Calculated properties

intermetallic Co₄Hf₃V (Im3̄m, No. 229)
functional: PBEsol
energy of mixing from CoV and CoHf in the Pm-3m structure: 49.41 meV/atom
Poisson's ratio (Hill average): 0.327
longitudinal speed of sound in a polycrystal: 4.725 km/s
transverse speed of sound in a polycrystal: 2.397 km/s
elastic Debye temperature: 328.9 K